According to MS1, ordered Ba₁.₅Sr₀.₅CaTcO₆ (space group P-4) has a density of states within about 0.4 eV of the Fermi energy of 0.547 states/eV per atom.
According to DFT (r2SCAN), a neutral Mg vacancy in MgRh2Si (space group Cmcm) (24-atom cell) has a density of states within about 0.4 eV of the Fermi energy of 0.530 states/eV per atom.